Computed values

HSE06 run on Ca2LaYGa4Si3Ge in Cm finished: calculated band gap = 0.0 eV
HSE12 run on ZrTiSe4 in P2/m finished: calculated band gap = 0.7 eV
HSE06 run on MgCdZnS3 in P6_3mc, (10-10) slab, 3.4 Å film finished: calculated band gap = 2.4 eV
HISS run on Mg4GaSn5 in P4/mmm finished: calculated band gap = 0.0 eV
r2SCAN run on CaSn4O9 in C2 finished: calculated band gap = 2.4 eV
PBEsol run on RbHgF2Br in P2_1/m, (110) slab, 11.7 Å film finished: calculated band gap = 2.5 eV
HSE06 run on Tl2HgGeTe4 in I-42m, (100) surface, 12.5 Å film finished: calculated band gap = 1.1 eV
PBEsol run on Mg4RhAu2Ag in R-3m, (11-20) slab, 9.1 Å film finished: calculated band gap = 0.0 eV
HSE06 run on FePt4Ni3 in I4/mmm finished: calculated band gap = 0.0 eV
r2SCAN+D4 run on CaMgGa3 in I-4m2, (100) slab, 4.2 Å film finished: calculated band gap = 0.0 eV
PBEsol run on Pb6STe5 in P-3m1, (10-10) slab, 3.9 Å film finished: calculated band gap = 0.3 eV
AM05 run on GaAl4PAs4 in Imm2, (100) slab, 8.0 Å film finished: calculated band gap = 1.3 eV